Simulation summary

Q: What does LAK on r2SCAN geometries give for an O atom (bonded to 2 In, 1 Ga and 1 Zn at 1.89 to 2.33 Å) in a-InGaZnO₄ (cooling rate 270 K/ps) (defect-free, quenched sample 4) (remark: such values missed their lab check; a learned potential made the glass)?
A: The quadrupole coupling C_Q of ¹⁷O is 3.02 MHz.